Computed values

r2SCAN+rVV10 gives ordered ZnSnAs<sub>1.5</sub>P<sub>0.5</sub> (space group #5) a net spin moment of 0.0 Bohr magnetons per atom.